First-principles data

Task: estimate the r²SCAN result for Be substituting for Ge in tetragonal Hf2Ge (I4/mcm, tetragonal) (25% Be doping).
Answer: density of electronic states g(E) within roughly 0.4 eV on either side of the Fermi level 0.696 states/eV per atom

Q: What does HSE give for a (10-10) surface slab of Zr3CoNi2Al3 (about 12 Å thick, orientation given in the ordered crystal's axes, with palladium in place of the outermost nickel)?
A: The calculated electronic band gap is 0.00 eV.